Simulation summary

Calculations on CaMg6In2 (space group P4/mmm) with PET-OMat-S (machine-learned potential) yield a single-crystal elastic constant C44 of 19.01 GPa and an isotropic Poisson ratio (VRH) of 0.325.

With PET-MAD-S 1.6 (machine-learned potential), we obtain for CaPdAuZn (space group R3m) a single-crystal elastic constant C44 of 22.08 GPa, an isotropic Poisson ratio (VRH) of 0.301, a polycrystalline longitudinal sound velocity of 3.408 km/s, a transverse acoustic velocity v$_T$ in polycrystalline form of 1.819 km/s and an elastic-constant Debye temperature T$_D$ of 221.3 K.

With PET-MAD-S 1.6 (machine-learned potential), we obtain for Pb$_2$NH (space group P$\bar{3}$m1) a single-crystal elastic constant C44 of 19.71 GPa, an isotropic Poisson ratio (VRH) of 0.315, a polycrystalline longitudinal sound velocity of 2.714 km/s, a transverse acoustic velocity v$_T$ in polycrystalline form of 1.410 km/s and an elastic-constant Debye temperature T$_D$ of 180.9 K.

Calculations on SrPt$_2$Cd$_3$ (space group P6/mmm) with SevenNet-l3i5 (machine-learned potential) yield a single-crystal elastic constant C44 of 32.10 GPa, an isotropic Poisson ratio (VRH) of 0.353, a polycrystalline longitudinal sound velocity of 3.439 km/s, a transverse acoustic velocity v$_T$ in polycrystalline form of 1.637 km/s and an elastic-constant Debye temperature T$_D$ of 192.9 K.

With PET-OMat-S (machine-learned potential), we obtain for Mg$_2$NiZn$_3$ (space group R$\bar{3}$m) a single-crystal elastic constant C44 of 52.73 GPa, an isotropic Poisson ratio (VRH) of 0.237, a polycrystalline longitudinal sound velocity of 5.179 km/s, a transverse acoustic velocity v$_T$ in polycrystalline form of 3.039 km/s and an elastic-constant Debye temperature T$_D$ of 402.7 K.

Calculations on HfTiNbN$_3$ (space group I4mm) with MACE-MPA-0 (machine-learned potential) yield a single-crystal elastic constant C44 of 74.13 GPa, an isotropic Poisson ratio (VRH) of 0.321, a polycrystalline longitudinal sound velocity of 6.727 km/s, a transverse acoustic velocity v$_T$ in polycrystalline form of 3.458 km/s and an elastic-constant Debye temperature T$_D$ of 520.1 K.

Calculations on Al$_5$P$_2$AsBi$_2$ (space group I$\bar{4}$m2) with PET-MAD-S 1.6 (machine-learned potential) yield a single-crystal elastic constant C44 of 45.11 GPa, an isotropic Poisson ratio (VRH) of 0.261, a polycrystalline longitudinal sound velocity of 4.865 km/s, a transverse acoustic velocity v$_T$ in polycrystalline form of 2.766 km/s and an elastic-constant Debye temperature T$_D$ of 312.1 K.

With r2SCAN meta-GGA, we obtain for LaGdCo$_6$B$_4$ (space group P6/mmm) (remark: doubtful) a single-crystal elastic constant C44 of 126.8 GPa, a highest Γ-point phonon frequency of the simulation cell of 601.3 cm^-1, a mixing energy relative to GdCo$_3$B$_2$ and LaCo$_3$B$_2$ in the P6/mmm structure of -1.876 meV per atom, an isotropic Poisson ratio (VRH) of 0.244, a polycrystalline longitudinal sound velocity of 6.559 km/s and a transverse acoustic velocity v$_T$ in polycrystalline form of 3.816 km/s.

Calculations on YHf$_2$B$_6$ (space group P6/mmm) with PET-OMat-S (machine-learned potential) yield a single-crystal elastic constant C44 of 228.8 GPa, an isotropic Poisson ratio (VRH) of 0.111, a polycrystalline longitudinal sound velocity of 7.482 km/s, a transverse acoustic velocity v$_T$ in polycrystalline form of 4.948 km/s and an elastic-constant Debye temperature T$_D$ of 734.0 K.

Calculations on In2CS (space group P-4m2) with PET-OMAD-S+D3(BJ) (machine-learned potential) yield a single-crystal elastic constant C44 of 35.33 GPa, an isotropic Poisson ratio (VRH) of 0.323, a polycrystalline longitudinal sound velocity of 4.819 km/s, a transverse acoustic velocity v$_T$ in polycrystalline form of 2.464 km/s and an elastic-constant Debye temperature T$_D$ of 302.7 K.

Calculations on CaMoAsO$_6$ (space group P312) with PET-OMat-S (machine-learned potential) yield a single-crystal elastic constant C44 of 37.95 GPa, an isotropic Poisson ratio (VRH) of 0.356, a polycrystalline longitudinal sound velocity of 5.769 km/s, a transverse acoustic velocity v$_T$ in polycrystalline form of 2.726 km/s and an elastic-constant Debye temperature T$_D$ of 389.9 K.

Calculations on Mg$_6$ZnO$_7$ (space group R$\bar{3}$m) with PET-MAD-S 1.6 (machine-learned potential) yield a single-crystal elastic constant C44 of 105.8 GPa, an isotropic Poisson ratio (VRH) of 0.204, a polycrystalline longitudinal sound velocity of 8.883 km/s, a transverse acoustic velocity v$_T$ in polycrystalline form of 5.417 km/s and an elastic-constant Debye temperature T$_D$ of 845.3 K.

Calculations on W4Cu (space group I4/m) with PET-OMAD-S (machine-learned potential) yield a single-crystal elastic constant C44 of 120.8 GPa, an isotropic Poisson ratio (VRH) of 0.367, a polycrystalline longitudinal sound velocity of 4.529 km/s, a transverse acoustic velocity v$_T$ in polycrystalline form of 2.073 km/s and an elastic-constant Debye temperature T$_D$ of 281.7 K.

Calculations on MgTiIrZn (space group F$\bar{4}$3m) with HSE06 hybrid DFT yield a single-crystal elastic constant C44 of 77.74 GPa, an isotropic Poisson ratio (VRH) of 0.344, a polycrystalline longitudinal sound velocity of 4.887 km/s, a transverse acoustic velocity v$_T$ in polycrystalline form of 2.384 km/s and an elastic-constant Debye temperature T$_D$ of 322.7 K.

Calculations on SrMg$_2$TeO$_6$ (space group R$\bar{3}$) with MACE-MPA-0+D3(BJ) (machine-learned potential) yield a single-crystal elastic constant C44 of 64.91 GPa, an isotropic Poisson ratio (VRH) of 0.271, a polycrystalline longitudinal sound velocity of 6.967 km/s, a transverse acoustic velocity v$_T$ in polycrystalline form of 3.906 km/s and an elastic-constant Debye temperature T$_D$ of 554.3 K.

With DFT (PBEsol), we obtain for CdGa$_4$Sb$_4$Se (space group R3m) a single-crystal elastic constant C44 of 23.83 GPa, an isotropic Poisson ratio (VRH) of 0.272, a polycrystalline longitudinal sound velocity of 3.967 km/s, a transverse acoustic velocity v$_T$ in polycrystalline form of 2.222 km/s and an elastic-constant Debye temperature T$_D$ of 241.1 K.

With PET-OMat-S (machine-learned potential), we obtain for Y$_2$RuNi$_3$ (space group R$\bar{3}$m) a single-crystal elastic constant C44 of 42.11 GPa, an isotropic Poisson ratio (VRH) of 0.336, a polycrystalline longitudinal sound velocity of 4.863 km/s, a transverse acoustic velocity v$_T$ in polycrystalline form of 2.415 km/s and an elastic-constant Debye temperature T$_D$ of 320.8 K.

With PET-OMat-S (machine-learned potential), we obtain for Ta$_2$Mo$_3$N$_5$ (space group P$\bar{6}$m2) a single-crystal elastic constant C44 of 144.3 GPa, an isotropic Poisson ratio (VRH) of 0.290, a polycrystalline longitudinal sound velocity of 7.135 km/s, a transverse acoustic velocity v$_T$ in polycrystalline form of 3.879 km/s and an elastic-constant Debye temperature T$_D$ of 588.6 K.

Calculations on LaSc$_3$O$_6$ (space group R$\bar{3}$) with PET-OMat-S (machine-learned potential) yield a single-crystal elastic constant C44 of 47.69 GPa, an isotropic Poisson ratio (VRH) of 0.291, a polycrystalline longitudinal sound velocity of 6.967 km/s, a transverse acoustic velocity v$_T$ in polycrystalline form of 3.784 km/s and an elastic-constant Debye temperature T$_D$ of 518.7 K.

Calculations on Y$_4$Ga$_2$Al (space group R$\bar{3}$m) with SevenNet-0 (machine-learned potential) yield a single-crystal elastic constant C44 of 14.25 GPa, an isotropic Poisson ratio (VRH) of 0.380, a polycrystalline longitudinal sound velocity of 3.956 km/s, a transverse acoustic velocity v$_T$ in polycrystalline form of 1.742 km/s and an elastic-constant Debye temperature T$_D$ of 196.7 K.

With PET-OMat-S (machine-learned potential), we obtain for PdCuO$_2$ (space group R$\bar{3}$m) a single-crystal elastic constant C44 of 30.08 GPa, an isotropic Poisson ratio (VRH) of 0.380, a polycrystalline longitudinal sound velocity of 5.278 km/s, a transverse acoustic velocity v$_T$ in polycrystalline form of 2.321 km/s and an elastic-constant Debye temperature T$_D$ of 346.3 K.

Experimentally, CuInS2 (chalcopyrite, I-42d) has a Debye temperature of 264 K. With SOGGA, we obtain for CuAu-type copper indium disulfide a single-crystal elastic constant C44 of 34.43 GPa, an isotropic Poisson ratio (VRH) of 0.354, a polycrystalline longitudinal sound velocity of 4.812 km/s, a transverse acoustic velocity v$_T$ in polycrystalline form of 2.286 km/s and an elastic-constant Debye temperature T$_D$ of 279.6 K.

With SevenNet-0 (machine-learned potential), we obtain for YRu$_2$Zn$_2$C (space group P4/mmm) a single-crystal elastic constant C44 of 25.15 GPa, an isotropic Poisson ratio (VRH) of 0.362, a polycrystalline longitudinal sound velocity of 5.106 km/s, a transverse acoustic velocity v$_T$ in polycrystalline form of 2.373 km/s and an elastic-constant Debye temperature T$_D$ of 321.1 K.

With MACE-MPA-0 (machine-learned potential), we obtain for RbOsF$_6$ (space group R$\bar{3}$m) a single-crystal elastic constant C44 of 4.44 GPa, an isotropic Poisson ratio (VRH) of 0.148, a polycrystalline longitudinal sound velocity of 1.838 km/s, a transverse acoustic velocity v$_T$ in polycrystalline form of 1.182 km/s and an elastic-constant Debye temperature T$_D$ of 146.3 K.